PdPt5Ag2 (P2/m, No. 10) | DFT-LDA (remark: doubtful: it includes the strain energy of another functional's geometry) | energy of mixing from Pt3Ag and Pd3Ag in the R-3m structure -15.15 meV/atom